Within DFT-r2SCAN, FeNi5B4 (space group C2/m) (remark: doubtful: it includes the strain energy of another functional's geometry) is found to have a ΔE_mix vs. Immm Fe3B2 and Immm Ni3B2 of 56.54 meV per atom.